Relaxed structures from a DFT study of an adlayer of NO on Al/Ru-terminated RuAl(110)

They can include metastable forms and reference structures, such as a clean host or a free molecule. Learned potentials proposed many of the starting structures, and made any amorphous part.

A slab (Al32N12O12Ru32), relaxed in rev-vdW-DF2 with the first 32 atoms held:
88
Lattice="10.3674 0 0 -3.4558 9.7744 0 0 0 22.5" pbc="T T F"
Ru 0.864 1.222 6
Al 3.456 1.222 6
Ru 6.048 1.222 6
Al 8.639 1.222 6
Al 0 3.665 6
Ru 2.592 3.665 6
Al 5.184 3.665 6
Ru 7.776 3.665 6
Ru -0.864 6.109 6
Al 1.728 6.109 6
Ru 4.32 6.109 6
Al 6.912 6.109 6
Al -1.728 8.553 6
Ru 0.864 8.553 6
Al 3.456 8.553 6
Ru 6.048 8.553 6
Al 0 0 8.116
Ru 2.592 0 8.116
Al 5.184 0 8.116
Ru 7.776 0 8.116
Ru -0.864 2.444 8.116
Al 1.728 2.444 8.116
Ru 4.32 2.444 8.116
Al 6.912 2.444 8.116
Al -1.728 4.887 8.116
Ru 0.864 4.887 8.116
Al 3.456 4.887 8.116
Ru 6.048 4.887 8.116
Ru -2.592 7.331 8.116
Al 0 7.331 8.116
Ru 2.592 7.331 8.116
Al 5.184 7.331 8.116
Ru 0.845 1.21 10.248
Al 3.45 1.213 10.192
Al 8.632 1.211 10.203
Ru 7.771 3.644 10.248
Al -0.001 3.664 10.226
Al 5.179 3.682 10.198
Al 1.726 6.107 10.207
Ru 4.316 6.12 10.237
Al 6.906 6.101 10.192
Al -1.71 8.554 10.198
Ru 0.875 8.552 10.237
Al 3.475 8.58 10.248
Ru 6.027 1.229 10.251
Ru 2.591 3.681 10.259
Ru -0.849 6.114 10.259
Ru 6.061 8.535 10.251
Al 1.782 2.378 12.183
Al 8.56 4.916 12.183
Al 5.143 0.012 12.289
Al 6.814 2.486 12.259
Al 3.516 4.893 12.282
Al 5.209 7.297 12.289
Al -0.014 7.39 12.282
Al -3.384 9.696 12.259
Ru 2.623 0.007 12.543
Ru 7.81 0.049 12.481
Ru 4.29 2.463 12.505
Ru 6.044 4.919 12.543
Ru -2.563 7.309 12.505
Ru 2.576 7.308 12.465
Ru -0.852 2.46 12.646
Ru 0.793 4.787 12.671
N 6.31 0.29 13.844
N 5.083 8.491 13.844
N 10.064 0.853 13.897
N 7.816 2.439 13.897
N 2.456 4.675 13.901
N 0.135 6.319 13.901
N -0.052 3.594 14.022
N 4.345 2.446 14.281
N 5.993 4.947 14.319
N 2.605 7.347 14.254
N -2.596 7.355 14.282
N -0.788 9.743 14.319
O 6.371 0.331 15.044
O 5.103 8.562 15.044
O 9.975 0.845 15.093
O 7.839 2.353 15.094
O 2.453 4.623 15.102
O 0.087 6.299 15.102
O -0.053 3.594 15.21
O 4.354 2.454 15.444
O 2.599 7.336 15.415
O -2.593 7.365 15.445
O 5.96 4.972 15.483
O -0.755 9.721 15.484

A slab (Al32N12O12Ru32), relaxed in rev-vdW-DF2 with the first 32 atoms held:
88
Lattice="10.3674 0 0 -3.4558 9.7744 0 0 0 22.5" pbc="T T F"
Ru 0.864 1.222 6
Al 3.456 1.222 6
Ru 6.048 1.222 6
Al 8.639 1.222 6
Al 0 3.665 6
Ru 2.592 3.665 6
Al 5.184 3.665 6
Ru 7.776 3.665 6
Ru -0.864 6.109 6
Al 1.728 6.109 6
Ru 4.32 6.109 6
Al 6.912 6.109 6
Al -1.728 8.553 6
Ru 0.864 8.553 6
Al 3.456 8.553 6
Ru 6.048 8.553 6
Al 0 0 8.116
Ru 2.592 0 8.116
Al 5.184 0 8.116
Ru 7.776 0 8.116
Ru -0.864 2.444 8.116
Al 1.728 2.444 8.116
Ru 4.32 2.444 8.116
Al 6.912 2.444 8.116
Al -1.728 4.887 8.116
Ru 0.864 4.887 8.116
Al 3.456 4.887 8.116
Ru 6.048 4.887 8.116
Ru -2.592 7.331 8.116
Al 0 7.331 8.116
Ru 2.592 7.331 8.116
Al 5.184 7.331 8.116
Ru 0.845 1.234 10.231
Al 3.451 1.214 10.193
Al 8.615 1.237 10.186
Al -0.013 3.671 10.193
Ru 2.583 3.664 10.218
Al 5.189 3.664 10.18
Al 1.721 6.119 10.189
Ru 4.312 6.115 10.225
Al 6.92 6.12 10.196
Al -1.728 8.554 10.202
Al 3.443 8.558 10.195
Ru 6.028 8.566 10.234
Ru 6.026 1.211 10.261
Ru 7.782 3.698 10.299
Ru -0.864 6.108 10.346
Ru 0.855 8.547 10.304
Al 1.817 2.387 12.186
Al 6.829 2.482 12.214
Al 3.54 4.824 12.175
Al 5.247 7.287 12.202
Al -3.422 9.756 12.217
Al 5.093 0.053 12.318
Al 8.578 4.963 12.434
Al -0.078 7.403 12.374
Ru 2.548 0.038 12.537
Ru 7.769 0.054 12.483
Ru 9.422 2.421 12.512
Ru 4.319 2.473 12.518
Ru 0.867 4.892 12.482
Ru 6.04 4.897 12.525
Ru 2.598 7.338 12.482
Ru 7.74 7.377 12.548
N 0.783 3.089 13.65
N 2.476 5.518 13.655
N 4.161 7.926 13.704
N 9.196 0.774 13.75
N 6.267 0.345 13.868
N 8.514 3.565 13.914
N -0.385 5.547 13.936
N 1.17 7.78 13.885
N 2.441 0.14 14.311
N 4.181 2.569 14.29
N 5.85 5.033 14.29
N 7.58 7.487 14.317
O 0.841 3.056 14.876
O 2.547 5.484 14.877
O 4.205 7.921 14.923
O 9.233 0.736 14.964
O 6.353 0.336 15.063
O 8.439 3.433 15.1
O -0.289 5.577 15.126
O 1.279 7.81 15.078
O 2.391 0.189 15.471
O 4.126 2.612 15.45
O 5.797 5.077 15.45
O 7.519 7.533 15.477

A slab (Al32N12O12Ru32), relaxed in rev-vdW-DF2 with the first 32 atoms held:
88
Lattice="10.3674 0 0 -3.4558 9.7744 0 0 0 22.5" pbc="T T F"
Ru 0.864 1.222 6
Al 3.456 1.222 6
Ru 6.048 1.222 6
Al 8.639 1.222 6
Al 0 3.665 6
Ru 2.592 3.665 6
Al 5.184 3.665 6
Ru 7.776 3.665 6
Ru -0.864 6.109 6
Al 1.728 6.109 6
Ru 4.32 6.109 6
Al 6.912 6.109 6
Al -1.728 8.553 6
Ru 0.864 8.553 6
Al 3.456 8.553 6
Ru 6.048 8.553 6
Al 0 0 8.116
Ru 2.592 0 8.116
Al 5.184 0 8.116
Ru 7.776 0 8.116
Ru -0.864 2.444 8.116
Al 1.728 2.444 8.116
Ru 4.32 2.444 8.116
Al 6.912 2.444 8.116
Al -1.728 4.887 8.116
Ru 0.864 4.887 8.116
Al 3.456 4.887 8.116
Ru 6.048 4.887 8.116
Ru -2.592 7.331 8.116
Al 0 7.331 8.116
Ru 2.592 7.331 8.116
Al 5.184 7.331 8.116
Al 3.461 1.236 10.203
Al 8.654 1.208 10.232
Ru 7.749 3.644 10.235
Al -0.017 3.653 10.215
Al 5.163 3.665 10.195
Ru -0.863 6.099 10.232
Al 1.72 6.125 10.195
Ru 4.299 6.119 10.241
Al 6.904 6.096 10.185
Al -1.711 8.552 10.193
Ru 0.876 8.579 10.219
Al 3.474 8.564 10.231
Ru 0.871 1.216 10.261
Ru 6.059 1.212 10.287
Ru 2.555 3.693 10.307
Ru 6.067 8.535 10.251
Al 8.546 4.893 12.175
Al 5.236 7.253 12.229
Al -0.028 7.382 12.172
Al -3.35 9.698 12.247
Al 5.163 0.029 12.331
Al 1.792 2.381 12.279
Al 6.86 2.481 12.309
Al 3.521 4.896 12.274
Ru 4.324 2.447 12.517
Ru 9.475 2.484 12.511
Ru 6.042 4.891 12.523
Ru -2.553 7.297 12.527
Ru 2.509 7.32 12.487
Ru 0.738 4.941 12.608
Ru -0.815 9.743 12.551
Ru 4.338 9.76 12.559
N 9.454 0.434 13.788
N 0.67 2.57 13.841
N 6.402 0.316 13.925
N 8.058 2.739 13.894
N 2.471 4.691 13.858
N 4.743 7.998 13.883
N -0.12 5.266 14.175
N 2.131 7.391 14.231
N 4.318 2.451 14.294
N 5.937 4.967 14.296
N 7.743 7.357 14.3
N -0.839 9.76 14.327
O 9.44 0.5 15
O 0.665 2.597 15.045
O 6.472 0.369 15.122
O 8.117 2.717 15.093
O 2.455 4.629 15.061
O 4.717 8.052 15.079
O -0.32 5.206 15.321
O 1.966 7.371 15.384
O 4.303 2.449 15.457
O 5.875 5.023 15.457
O 7.666 7.423 15.461
O -0.847 9.758 15.492

A slab (Al32N14O14Ru32), relaxed in rev-vdW-DF2 with the first 32 atoms held:
92
Lattice="10.3674 0 0 -3.4558 9.7744 0 0 0 22.5" pbc="T T F"
Ru 0.864 1.222 6
Al 3.456 1.222 6
Ru 6.048 1.222 6
Al 8.639 1.222 6
Al 0 3.665 6
Ru 2.592 3.665 6
Al 5.184 3.665 6
Ru 7.776 3.665 6
Ru -0.864 6.109 6
Al 1.728 6.109 6
Ru 4.32 6.109 6
Al 6.912 6.109 6
Al -1.728 8.553 6
Ru 0.864 8.553 6
Al 3.456 8.553 6
Ru 6.048 8.553 6
Al 0 0 8.116
Ru 2.592 0 8.116
Al 5.184 0 8.116
Ru 7.776 0 8.116
Ru -0.864 2.444 8.116
Al 1.728 2.444 8.116
Ru 4.32 2.444 8.116
Al 6.912 2.444 8.116
Al -1.728 4.887 8.116
Ru 0.864 4.887 8.116
Al 3.456 4.887 8.116
Ru 6.048 4.887 8.116
Ru -2.592 7.331 8.116
Al 0 7.331 8.116
Ru 2.592 7.331 8.116
Al 5.184 7.331 8.116
Al 3.456 1.222 10.215
Al 8.639 1.222 10.215
Al -0.015 3.663 10.191
Al 5.168 3.663 10.191
Ru -0.864 6.109 10.219
Al 1.728 6.109 10.172
Ru 4.32 6.109 10.22
Al 6.912 6.109 10.173
Al -1.713 8.555 10.191
Al 3.471 8.555 10.191
Ru 0.864 1.222 10.3
Ru 6.047 1.222 10.301
Ru 2.586 3.669 10.266
Ru 7.769 3.669 10.267
Ru 0.87 8.549 10.266
Ru 6.054 8.549 10.266
Al 1.705 2.487 12.238
Al 6.888 2.488 12.239
Al 3.408 4.931 12.238
Al 8.592 4.931 12.238
Al 0.047 7.287 12.237
Al 5.231 7.287 12.238
Al -3.433 9.731 12.238
Al 1.751 9.729 12.239
Ru 0.812 4.922 12.464
Ru 5.996 4.923 12.463
Ru -2.54 7.296 12.464
Ru 2.642 7.295 12.463
Ru 2.652 0.02 12.663
Ru 7.835 0.019 12.663
Ru 4.26 2.424 12.663
Ru 9.443 2.424 12.663
N 0.749 2.514 13.907
N 5.933 2.513 13.908
N 3.495 3.933 13.889
N 8.677 3.933 13.889
N -0.038 8.286 13.888
N 5.144 8.285 13.89
N -2.478 9.703 13.907
N 2.706 9.706 13.909
N 3.455 1.222 14.018
N 8.64 1.222 14.018
N 0.685 5.179 14.228
N 5.871 5.18 14.228
N -2.414 7.039 14.228
N 2.768 7.038 14.228
O 0.734 2.544 15.109
O 5.918 2.545 15.109
O 3.427 3.889 15.087
O 8.61 3.888 15.087
O 0.03 8.331 15.086
O 5.212 8.329 15.088
O -2.464 9.672 15.108
O 2.722 9.674 15.11
O 3.454 1.223 15.201
O 8.639 1.222 15.201
O 0.583 5.275 15.381
O 5.768 5.277 15.381
O -2.311 6.943 15.382
O 2.871 6.943 15.381

A slab (Al32N14O14Ru32), relaxed in rev-vdW-DF2 with the first 32 atoms held:
92
Lattice="10.3674 0 0 -3.4558 9.7744 0 0 0 22.5" pbc="T T F"
Ru 0.864 1.222 6
Al 3.456 1.222 6
Ru 6.048 1.222 6
Al 8.639 1.222 6
Al 0 3.665 6
Ru 2.592 3.665 6
Al 5.184 3.665 6
Ru 7.776 3.665 6
Ru -0.864 6.109 6
Al 1.728 6.109 6
Ru 4.32 6.109 6
Al 6.912 6.109 6
Al -1.728 8.553 6
Ru 0.864 8.553 6
Al 3.456 8.553 6
Ru 6.048 8.553 6
Al 0 0 8.116
Ru 2.592 0 8.116
Al 5.184 0 8.116
Ru 7.776 0 8.116
Ru -0.864 2.444 8.116
Al 1.728 2.444 8.116
Ru 4.32 2.444 8.116
Al 6.912 2.444 8.116
Al -1.728 4.887 8.116
Ru 0.864 4.887 8.116
Al 3.456 4.887 8.116
Ru 6.048 4.887 8.116
Ru -2.592 7.331 8.116
Al 0 7.331 8.116
Ru 2.592 7.331 8.116
Al 5.184 7.331 8.116
Al 3.456 1.222 10.215
Al 8.639 1.222 10.215
Al -0.015 3.663 10.191
Al 5.169 3.663 10.191
Ru -0.864 6.109 10.219
Al 1.728 6.109 10.172
Ru 4.32 6.109 10.219
Al 6.912 6.109 10.172
Al -1.713 8.555 10.191
Al 3.471 8.555 10.191
Ru 0.864 1.222 10.301
Ru 6.048 1.222 10.301
Ru 2.586 3.669 10.266
Ru 7.769 3.669 10.266
Ru 0.87 8.55 10.266
Ru 6.054 8.55 10.266
Al 1.705 2.488 12.238
Al 6.889 2.488 12.238
Al 3.408 4.931 12.237
Al 8.592 4.931 12.237
Al 0.048 7.287 12.237
Al 5.231 7.287 12.237
Al -3.433 9.731 12.238
Al 1.751 9.731 12.238
Ru 0.813 4.923 12.463
Ru 5.996 4.923 12.463
Ru -2.541 7.296 12.463
Ru 2.643 7.296 12.463
Ru 2.652 0.02 12.663
Ru 7.835 0.02 12.663
Ru 4.26 2.424 12.663
Ru 9.444 2.424 12.663
N 0.75 2.514 13.907
N 5.933 2.515 13.907
N 3.492 3.932 13.889
N 8.676 3.932 13.889
N -0.037 8.286 13.889
N 5.147 8.286 13.889
N -2.478 9.704 13.907
N 2.706 9.703 13.907
N 3.456 1.222 14.018
N 8.639 1.222 14.018
N 0.686 5.18 14.228
N 5.87 5.18 14.228
N -2.414 7.038 14.228
N 2.77 7.038 14.228
O 0.735 2.546 15.108
O 5.918 2.546 15.108
O 3.424 3.888 15.086
O 8.607 3.889 15.086
O 0.032 8.33 15.086
O 5.216 8.33 15.086
O -2.463 9.672 15.108
O 2.721 9.672 15.108
O 3.455 1.222 15.2
O 8.64 1.222 15.2
O 0.583 5.275 15.381
O 5.766 5.276 15.381
O -2.311 6.943 15.381
O 2.873 6.943 15.381

A slab (Al32N14O14Ru32), relaxed in rev-vdW-DF2 with the first 32 atoms held:
92
Lattice="10.3674 0 0 -3.4558 9.7744 0 0 0 22.5" pbc="T T F"
Ru 0.864 1.222 6
Al 3.456 1.222 6
Ru 6.048 1.222 6
Al 8.639 1.222 6
Al 0 3.665 6
Ru 2.592 3.665 6
Al 5.184 3.665 6
Ru 7.776 3.665 6
Ru -0.864 6.109 6
Al 1.728 6.109 6
Ru 4.32 6.109 6
Al 6.912 6.109 6
Al -1.728 8.553 6
Ru 0.864 8.553 6
Al 3.456 8.553 6
Ru 6.048 8.553 6
Al 0 0 8.116
Ru 2.592 0 8.116
Al 5.184 0 8.116
Ru 7.776 0 8.116
Ru -0.864 2.444 8.116
Al 1.728 2.444 8.116
Ru 4.32 2.444 8.116
Al 6.912 2.444 8.116
Al -1.728 4.887 8.116
Ru 0.864 4.887 8.116
Al 3.456 4.887 8.116
Ru 6.048 4.887 8.116
Ru -2.592 7.331 8.116
Al 0 7.331 8.116
Ru 2.592 7.331 8.116
Al 5.184 7.331 8.116
Al 3.478 1.227 10.189
Al 8.629 1.214 10.177
Al -0.005 3.684 10.184
Ru 2.585 3.673 10.246
Al 5.179 3.658 10.184
Al 1.713 6.109 10.194
Ru 4.303 6.113 10.237
Al 6.91 6.112 10.183
Al -1.724 8.537 10.182
Ru 6.038 8.546 10.229
Al 3.448 8.562 10.196
Ru 0.885 1.229 10.265
Ru 6.066 1.221 10.274
Ru 7.768 3.674 10.339
Ru -0.867 6.103 10.277
Ru 0.851 8.559 10.283
Al 1.785 2.443 12.229
Al 3.464 4.864 12.238
Al 5.193 7.308 12.219
Al -3.397 9.731 12.167
Al 5.201 0.023 12.266
Al 6.845 2.478 12.335
Al 8.551 4.974 12.321
Al -0.03 7.305 12.27
Ru -0.84 2.391 12.52
Ru 4.31 2.427 12.473
Ru 5.967 4.932 12.498
Ru 2.586 7.308 12.45
Ru 7.74 7.403 12.498
Ru 7.869 0.065 12.607
Ru 0.785 4.784 12.611
Ru -0.833 9.73 12.575
N 1.657 1.342 13.818
N 6.302 0.209 13.885
N 9.059 1.08 13.898
N 0.001 3.474 13.929
N 2.455 4.643 13.87
N 0.12 6.24 13.903
N 5.011 8.24 13.882
N -0.103 9.11 14.13
N 7.202 3.075 14.237
N 8.027 4.547 14.207
N 5.469 5.248 14.19
N 2.559 7.304 14.239
N 4.252 2.376 14.257
N -2.619 7.556 14.278
O 1.558 1.275 15.02
O 6.333 0.226 15.086
O 9.187 0.978 15.082
O 0.094 3.44 15.11
O 2.422 4.579 15.069
O 0.095 6.184 15.101
O 5.037 8.299 15.077
O 8.096 4.996 15.313
O 5.311 5.365 15.336
O 0.063 9.017 15.281
O 4.129 2.317 15.412
O 6.919 2.793 15.361
O 2.584 7.267 15.4
O -2.655 7.837 15.407

A slab (Al32N14O14Ru32), relaxed in rev-vdW-DF2 with the first 32 atoms held:
92
Lattice="10.3674 0 0 -3.4558 9.7744 0 0 0 22.5" pbc="T T F"
Ru 0.864 1.222 6
Al 3.456 1.222 6
Ru 6.048 1.222 6
Al 8.639 1.222 6
Al 0 3.665 6
Ru 2.592 3.665 6
Al 5.184 3.665 6
Ru 7.776 3.665 6
Ru -0.864 6.109 6
Al 1.728 6.109 6
Ru 4.32 6.109 6
Al 6.912 6.109 6
Al -1.728 8.553 6
Ru 0.864 8.553 6
Al 3.456 8.553 6
Ru 6.048 8.553 6
Al 0 0 8.116
Ru 2.592 0 8.116
Al 5.184 0 8.116
Ru 7.776 0 8.116
Ru -0.864 2.444 8.116
Al 1.728 2.444 8.116
Ru 4.32 2.444 8.116
Al 6.912 2.444 8.116
Al -1.728 4.887 8.116
Ru 0.864 4.887 8.116
Al 3.456 4.887 8.116
Ru 6.048 4.887 8.116
Ru -2.592 7.331 8.116
Al 0 7.331 8.116
Ru 2.592 7.331 8.116
Al 5.184 7.331 8.116
Al 3.478 1.227 10.189
Al 8.629 1.214 10.177
Al -0.004 3.685 10.184
Ru 2.585 3.673 10.246
Al 5.179 3.658 10.184
Al 1.712 6.109 10.194
Ru 4.302 6.113 10.237
Al 6.91 6.112 10.183
Al -1.724 8.536 10.182
Ru 6.038 8.546 10.229
Al 3.447 8.562 10.196
Ru 0.886 1.229 10.265
Ru 6.066 1.221 10.274
Ru 7.768 3.674 10.34
Ru -0.867 6.103 10.278
Ru 0.85 8.559 10.283
Al 1.786 2.445 12.228
Al 3.464 4.865 12.238
Al 5.193 7.307 12.219
Al -3.397 9.731 12.166
Al 5.2 0.023 12.266
Al 6.846 2.477 12.337
Al 8.552 4.974 12.323
Al -0.031 7.306 12.27
Ru -0.841 2.39 12.519
Ru 4.31 2.427 12.472
Ru 5.969 4.931 12.498
Ru 2.585 7.309 12.45
Ru 7.739 7.403 12.497
Ru 7.868 0.064 12.606
Ru 0.785 4.784 12.61
Ru -0.835 9.731 12.575
N 1.664 1.348 13.818
N 6.302 0.211 13.886
N 9.062 1.076 13.895
N 0.001 3.474 13.927
N 2.455 4.645 13.869
N 0.119 6.241 13.903
N 5.008 8.238 13.881
N -0.108 9.106 14.13
N 7.203 3.077 14.238
N 8.023 4.548 14.209
N 5.465 5.25 14.187
N 2.552 7.307 14.239
N 4.254 2.375 14.257
N -2.623 7.558 14.278
O 1.566 1.282 15.02
O 6.335 0.228 15.087
O 9.194 0.972 15.079
O 0.092 3.44 15.108
O 2.422 4.581 15.068
O 0.093 6.182 15.101
O 5.033 8.297 15.076
O 8.091 5 15.315
O 5.307 5.368 15.333
O 0.056 9.01 15.28
O 4.13 2.314 15.411
O 6.918 2.795 15.362
O 2.575 7.271 15.4
O -2.661 7.839 15.406

A slab (Al32N15O15Ru32), relaxed in rev-vdW-DF2 with the first 32 atoms held:
94
Lattice="10.3674 0 0 -3.4558 9.7744 0 0 0 22.5" pbc="T T F"
Ru 0.864 1.222 6
Al 3.456 1.222 6
Ru 6.048 1.222 6
Al 8.639 1.222 6
Al 0 3.665 6
Ru 2.592 3.665 6
Al 5.184 3.665 6
Ru 7.776 3.665 6
Ru -0.864 6.109 6
Al 1.728 6.109 6
Ru 4.32 6.109 6
Al 6.912 6.109 6
Al -1.728 8.553 6
Ru 0.864 8.553 6
Al 3.456 8.553 6
Ru 6.048 8.553 6
Al 0 0 8.116
Ru 2.592 0 8.116
Al 5.184 0 8.116
Ru 7.776 0 8.116
Ru -0.864 2.444 8.116
Al 1.728 2.444 8.116
Ru 4.32 2.444 8.116
Al 6.912 2.444 8.116
Al -1.728 4.887 8.116
Ru 0.864 4.887 8.116
Al 3.456 4.887 8.116
Ru 6.048 4.887 8.116
Ru -2.592 7.331 8.116
Al 0 7.331 8.116
Ru 2.592 7.331 8.116
Al 5.184 7.331 8.116
Al 3.459 1.216 10.202
Al 8.64 1.219 10.201
Al -0.004 3.675 10.194
Al 5.179 3.67 10.185
Ru -0.855 6.117 10.237
Al 1.721 6.101 10.178
Ru 4.322 6.11 10.222
Al 6.923 6.115 10.179
Al -1.722 8.545 10.192
Al 3.46 8.552 10.184
Ru 0.865 1.222 10.297
Ru 6.047 1.222 10.287
Ru 2.596 3.664 10.259
Ru 7.782 3.669 10.254
Ru 0.859 8.536 10.289
Ru 6.042 8.548 10.264
Al 1.709 2.483 12.228
Al 6.899 2.49 12.214
Al 3.42 4.942 12.223
Al 8.605 4.943 12.228
Al 5.224 7.276 12.241
Al -3.436 9.727 12.224
Al 1.74 9.741 12.222
Al 0.024 7.295 12.34
Ru 0.842 4.913 12.496
Ru 6.021 4.922 12.466
Ru -2.555 7.31 12.508
Ru 2.606 7.296 12.469
Ru 7.818 0.011 12.614
Ru 4.281 2.429 12.601
Ru 9.441 2.4 12.611
Ru -0.802 9.772 12.64
N 8.743 3.892 13.837
N 3.365 1.338 13.949
N 0.709 2.412 13.881
N 5.945 2.46 13.876
N 3.677 3.998 13.872
N 5.037 8.274 13.882
N -2.466 9.724 13.882
N 2.683 9.693 13.88
N 8.601 1.204 13.966
N 0.051 8.416 14.02
N 6.034 5.082 14.244
N 2.734 7.053 14.232
N 1.097 4.877 14.289
N 7.616 7.245 14.303
N -0.687 6.26 14.852
O 8.705 3.847 15.041
O 8.598 1.212 15.149
O 3.319 1.395 15.131
O 0.65 2.396 15.079
O 5.909 2.47 15.075
O 3.702 3.929 15.068
O 5.037 8.357 15.079
O -2.443 9.741 15.084
O 2.72 9.674 15.08
O 0.222 8.681 15.176
O 1.359 4.736 15.415
O 5.99 5.089 15.405
O 2.794 7.02 15.393
O 7.368 7.364 15.435
O -0.444 6.59 15.916

A slab (Al32N15O15Ru32), relaxed in rev-vdW-DF2 with the first 32 atoms held:
94
Lattice="10.3674 0 0 -3.4558 9.7744 0 0 0 22.5" pbc="T T F"
Ru 0.864 1.222 6
Al 3.456 1.222 6
Ru 6.048 1.222 6
Al 8.639 1.222 6
Al 0 3.665 6
Ru 2.592 3.665 6
Al 5.184 3.665 6
Ru 7.776 3.665 6
Ru -0.864 6.109 6
Al 1.728 6.109 6
Ru 4.32 6.109 6
Al 6.912 6.109 6
Al -1.728 8.553 6
Ru 0.864 8.553 6
Al 3.456 8.553 6
Ru 6.048 8.553 6
Al 0 0 8.116
Ru 2.592 0 8.116
Al 5.184 0 8.116
Ru 7.776 0 8.116
Ru -0.864 2.444 8.116
Al 1.728 2.444 8.116
Ru 4.32 2.444 8.116
Al 6.912 2.444 8.116
Al -1.728 4.887 8.116
Ru 0.864 4.887 8.116
Al 3.456 4.887 8.116
Ru 6.048 4.887 8.116
Ru -2.592 7.331 8.116
Al 0 7.331 8.116
Ru 2.592 7.331 8.116
Al 5.184 7.331 8.116
Al 3.448 1.214 10.174
Al 8.632 1.224 10.181
Al -0.005 3.658 10.172
Al 5.184 3.664 10.187
Al 1.738 6.114 10.166
Al 6.901 6.108 10.17
Ru 0.877 8.548 10.233
Al 3.463 8.55 10.18
Al -1.713 8.567 10.163
Ru 0.848 1.205 10.27
Ru 6.039 1.236 10.274
Ru 2.599 3.653 10.304
Ru 7.777 3.678 10.275
Ru -0.875 6.129 10.311
Ru 4.323 6.092 10.278
Ru 6.055 8.56 10.302
Al 5.13 0.016 12.21
Al 1.712 2.393 12.207
Al 6.899 2.465 12.23
Al 5.197 7.302 12.247
Al 3.471 4.87 12.284
Al 8.628 4.899 12.267
Al 0.003 7.388 12.268
Al -3.391 9.766 12.333
Ru 2.596 7.332 12.447
Ru 7.813 0.016 12.476
Ru -0.814 2.471 12.54
Ru 0.814 4.865 12.464
Ru 6.046 4.882 12.505
Ru 7.77 7.342 12.483
Ru -0.836 9.747 12.478
Ru 4.333 2.427 12.58
N 7.925 2.172 13.835
N 2.629 2.611 13.849
N 2.289 5.187 13.834
N -0.815 6.318 13.767
N 2.767 9.739 13.801
N 0.261 1.214 13.897
N -0.151 3.822 13.858
N 7.489 4.737 13.867
N 4.059 7.332 13.858
N 1.24 7.602 13.862
N 4.834 4.981 13.982
N 5.482 9.483 14.016
N 5.157 2.261 14.193
N 7.202 7.588 14.181
N -0.686 9.645 14.253
O 7.979 2.09 15.04
O -0.157 3.867 15.044
O 2.243 5.272 15.03
O -0.826 6.298 14.974
O 3.932 7.414 15.049
O 1.241 7.602 15.046
O 2.816 9.636 15
O 0.368 1.359 15.082
O 2.602 2.63 15.05
O 7.503 4.776 15.065
O 4.774 4.921 15.159
O 5.4 9.486 15.188
O 5.269 2.318 15.345
O 7.146 7.471 15.337
O -0.61 9.671 15.413

A slab (Al32N15O15Ru32), relaxed in rev-vdW-DF2 with the first 32 atoms held:
94
Lattice="10.3674 0 0 -3.4558 9.7744 0 0 0 22.5" pbc="T T F"
Ru 0.864 1.222 6
Al 3.456 1.222 6
Ru 6.048 1.222 6
Al 8.639 1.222 6
Al 0 3.665 6
Ru 2.592 3.665 6
Al 5.184 3.665 6
Ru 7.776 3.665 6
Ru -0.864 6.109 6
Al 1.728 6.109 6
Ru 4.32 6.109 6
Al 6.912 6.109 6
Al -1.728 8.553 6
Ru 0.864 8.553 6
Al 3.456 8.553 6
Ru 6.048 8.553 6
Al 0 0 8.116
Ru 2.592 0 8.116
Al 5.184 0 8.116
Ru 7.776 0 8.116
Ru -0.864 2.444 8.116
Al 1.728 2.444 8.116
Ru 4.32 2.444 8.116
Al 6.912 2.444 8.116
Al -1.728 4.887 8.116
Ru 0.864 4.887 8.116
Al 3.456 4.887 8.116
Ru 6.048 4.887 8.116
Ru -2.592 7.331 8.116
Al 0 7.331 8.116
Ru 2.592 7.331 8.116
Al 5.184 7.331 8.116
Al 3.456 1.21 10.171
Al 8.627 1.231 10.174
Al 0 3.665 10.179
Al 5.184 3.665 10.191
Al 1.74 6.1 10.174
Al 6.912 6.121 10.171
Al -1.728 8.553 10.168
Al 3.456 8.553 10.177
Ru 0.857 1.198 10.284
Ru 6.037 1.242 10.282
Ru 2.597 3.64 10.293
Ru 7.77 3.691 10.293
Ru -0.857 6.132 10.284
Ru 4.33 6.088 10.282
Ru 0.873 8.54 10.257
Ru 6.039 8.564 10.257
Al 5.147 0.017 12.227
Al 1.714 2.399 12.226
Al -1.715 4.932 12.226
Al 5.22 7.314 12.227
Al 6.902 2.478 12.251
Al 3.464 4.852 12.251
Al -0.041 7.37 12.309
Al -3.416 9.736 12.308
Ru 7.802 0.01 12.446
Ru 2.565 7.32 12.445
Ru -0.819 2.464 12.522
Ru 0.818 4.867 12.522
Ru 7.742 7.356 12.482
Ru -0.83 9.75 12.481
Ru 4.336 2.435 12.573
Ru 6.031 4.896 12.574
N 6.281 0.006 13.817
N 7.974 2.157 13.832
N 2.393 5.172 13.833
N 4.085 7.323 13.817
N 0.414 1.125 13.868
N 2.687 2.603 13.853
N 0 3.664 13.884
N 7.68 4.727 13.853
N -0.414 6.201 13.867
N 1.344 7.651 13.927
N 5.566 9.453 13.928
N 5.227 2.277 14.164
N 5.141 5.055 14.165
N 7.497 7.482 14.246
N -0.583 9.623 14.245
O 8.04 2.056 15.035
O 2.326 5.274 15.035
O 3.989 7.418 15.011
O 2.921 9.685 15.011
O 0.48 1.216 15.06
O 2.666 2.604 15.056
O 0 3.664 15.067
O 7.702 4.726 15.056
O -0.48 6.111 15.059
O 1.39 7.686 15.105
O 5.52 9.417 15.106
O 5.352 2.331 15.317
O 5.016 5 15.318
O 7.414 7.439 15.404
O -0.5 9.667 15.404
